DFT results

We ran r2SCAN+U on a chemically disordered alloy of Gd2Mo0.5Ti1.5O7 (space group I4_1/a) and found that its alloy mixing energy E_mix is 4.9 meV/atom, its symmetric Margules parameter W is 0.142 eV per shared site, its calculated density is 6.77 g cm⁻³ and its unit-cell volume increase over the Vegard value is 0.1 %.

When a chemically disordered alloy of CdSnxGe1−xAs2 (x = 0.35) (space group I-42d) is calculated with r2SCAN+rVV10, the alloy mixing energy E_mix is 5.4 meV/atom, the symmetric Margules parameter W is 0.094 eV per shared site, the calculated density is 5.61 g cm⁻³ and the unit-cell volume increase over the Vegard value is 0.0 %.

When a chemically disordered alloy of CdxSr1−xCN2 (x = 0.733) (space group R-3m) is calculated with r2SCAN meta-GGA, the alloy mixing energy E_mix is 10.2 meV/atom, the symmetric Margules parameter W is 0.208 eV per shared site, the calculated density is 4.29 g cm⁻³ and the unit-cell volume increase over the Vegard value is -0.6 %.

We ran r2SCAN meta-GGA on a chemically disordered alloy of Nb5Se2Te2 (space group I4/m) and found that its alloy mixing energy E_mix is 16.2 meV/atom, its symmetric Margules parameter W is 0.146 eV per shared site, its calculated density is 7.86 g cm⁻³ and its unit-cell volume increase over the Vegard value is 0.3 %.

When a chemically disordered alloy of TiNixCu1−xSi (x = 0.75) (space group Pnma) is calculated with r2SCAN meta-GGA, the alloy mixing energy E_mix is 6.9 meV/atom, the symmetric Margules parameter W is 0.111 eV per shared site, the calculated density is 5.73 g cm⁻³ and the unit-cell volume increase over the Vegard value is 0.0 %.

We ran r2SCAN+rVV10 on a chemically disordered alloy of CdxMg1−xTe (x = 0.114) (space group F-43m) and found that its alloy mixing energy E_mix is 0.8 meV/atom, its symmetric Margules parameter W is 0.016 eV per shared site, its calculated density is 4.01 g cm⁻³ and its unit-cell volume increase over the Vegard value is -0.1 %.

When a chemically disordered alloy of ZnSnxGe1−xP2 (x = 0.125) (space group I-42d) is calculated with r2SCAN meta-GGA, the alloy mixing energy E_mix is 4.7 meV/atom, the symmetric Margules parameter W is 0.172 eV per shared site, the calculated density is 4.22 g cm⁻³ and the unit-cell volume increase over the Vegard value is 0.1 %.

We ran r2SCAN+rVV10 on a random alloy of Ti0.1Zr0.9S3 (space group P21/m) and found that its alloy mixing energy E_mix is 3.0 meV/atom, its symmetric Margules parameter W is 0.135 eV per shared site, its calculated density is 3.67 g cm⁻³ and its unit-cell volume increase over the Vegard value is 0.2 %.

We ran r2SCAN meta-GGA on a random alloy of Gd3Bi0.25Sb0.75O3 (space group C2/m) and found that its alloy mixing energy E_mix is 0.2 meV/atom, its symmetric Margules parameter W is 0.009 eV per shared site, its net spin moment m_s is 0.00 μB per atom, its calculated density is 8.12 g cm⁻³ and its unit-cell volume increase over the Vegard value is 0.0 %.

We ran r2SCAN meta-GGA on a random alloy of Zn0.745Cd0.255S (space group F-43m) and found that its alloy mixing energy E_mix is 13.4 meV/atom, its symmetric Margules parameter W is 0.141 eV per shared site, its calculated density is 4.34 g cm⁻³ and its unit-cell volume increase over the Vegard value is -0.2 %.

When a chemically disordered alloy of Cu2ZnSiSe2.5S1.5 (space group Pmn2_1) is calculated with r2SCAN meta-GGA, the alloy mixing energy E_mix is 8.4 meV/atom, the symmetric Margules parameter W is 0.072 eV per shared site, the calculated density is 4.87 g cm⁻³ and the unit-cell volume increase over the Vegard value is 0.0 %.

When a chemically disordered alloy of Al4C1.875Si1.125 (space group P1) is calculated with r2SCAN meta-GGA (remark: The cell didn't keep the structure that is given, since its atoms moved up to 1.7 Å from their sites and it was strained by 4%, so its values are those of a distorted form), the alloy mixing energy E_mix is 147.6 meV/atom, the symmetric Margules parameter W is 1.469 eV per shared site, the calculated density is 2.66 g cm⁻³ and the unit-cell volume increase over the Vegard value is -0.7 %.

When a chemically disordered alloy of BaSn0.7Zr0.3(PO4)2 (space group C2/m) is calculated with r2SCAN meta-GGA, the alloy mixing energy E_mix is 1.3 meV/atom, the symmetric Margules parameter W is 0.073 eV per shared site, the calculated density is 4.20 g cm⁻³ and the unit-cell volume increase over the Vegard value is -0.1 %.

We ran r2SCAN meta-GGA on a chemically disordered alloy of MgMoxCr1−xO4 (x = 0.25) (space group C2/m) and found that its alloy mixing energy E_mix is 2.0 meV/atom, its symmetric Margules parameter W is 0.065 eV per shared site, its calculated density is 3.33 g cm⁻³ and its unit-cell volume increase over the Vegard value is -0.1 %.

When a random alloy of Gd0.75Y1.25Ti2O7 (space group Fd-3m) is calculated with r2SCAN meta-GGA, the alloy mixing energy E_mix is 0.1 meV/atom, the symmetric Margules parameter W is 0.002 eV per shared site, the calculated density is 5.59 g cm⁻³ and the unit-cell volume increase over the Vegard value is 0.0 %.

We ran r2SCAN+rVV10 on a random alloy of Sb1.5Bi0.5Se3 (space group Pnma) and found that its alloy mixing energy E_mix is 0.5 meV/atom, its symmetric Margules parameter W is 0.007 eV per shared site, its calculated density is 6.21 g cm⁻³ and its unit-cell volume increase over the Vegard value is 0.2 %.

We ran r2SCAN meta-GGA on a random alloy of Mo3S3Se (space group R-3) and found that its alloy mixing energy E_mix is 1.8 meV/atom, its symmetric Margules parameter W is 0.017 eV per shared site, its calculated density is 5.46 g cm⁻³ and its unit-cell volume increase over the Vegard value is 0.6 %.

We ran r2SCAN meta-GGA on a chemically disordered alloy of Ca4Ir0.25Pd0.75O6 (space group R-3c) and found that its alloy mixing energy E_mix is 0.4 meV/atom, its symmetric Margules parameter W is 0.023 eV per shared site, its net spin moment m_s is 0.02 μB per atom, its calculated density is 4.58 g cm⁻³ and its unit-cell volume increase over the Vegard value is 0.0 %.

When a chemically disordered alloy of NbxTb1−xB2 (x = 0.5) (space group P6/mmm) is calculated with r2SCAN meta-GGA, the alloy mixing energy E_mix is -40.9 meV/atom, the symmetric Margules parameter W is -0.491 eV per shared site, the calculated density is 7.76 g cm⁻³ and the unit-cell volume increase over the Vegard value is -1.6 %.

We ran r2SCAN meta-GGA on a chemically disordered alloy of FexTi1−xPt3 (x = 0.25) (space group Pm-3m) and found that its alloy mixing energy E_mix is -16.9 meV/atom, its symmetric Margules parameter W is -0.360 eV per shared site, its calculated density is 17.63 g cm⁻³ and its unit-cell volume increase over the Vegard value is 0.0 %.

We ran r2SCAN+rVV10 on a chemically disordered alloy of GexSn1−xS (x = 0.107) (space group Pnma) and found that its alloy mixing energy E_mix is 2.4 meV/atom, its symmetric Margules parameter W is 0.050 eV per shared site, its calculated density is 5.00 g cm⁻³ and its unit-cell volume increase over the Vegard value is 0.2 %.

When a chemically disordered alloy of Cu2ZnSiSe3.583S0.417 (space group Pmn2_1) is calculated with r2SCAN meta-GGA, the alloy mixing energy E_mix is 3.2 meV/atom, the symmetric Margules parameter W is 0.069 eV per shared site, the calculated density is 5.17 g cm⁻³ and the unit-cell volume increase over the Vegard value is 0.0 %.

When a random alloy of Gd1.5Y1.5GaO6 (space group Cmc21) is calculated with r2SCAN meta-GGA, the alloy mixing energy E_mix is 1.5 meV/atom, the symmetric Margules parameter W is 0.020 eV per shared site, the calculated density is 6.55 g cm⁻³ and the unit-cell volume increase over the Vegard value is 0.0 %.

When a chemically disordered alloy of Cu3AsS0.417Se3.583 (space group I-42m) is calculated with r2SCAN meta-GGA, the alloy mixing energy E_mix is 2.5 meV/atom, the symmetric Margules parameter W is 0.053 eV per shared site, the calculated density is 5.54 g cm⁻³ and the unit-cell volume increase over the Vegard value is 0.1 %.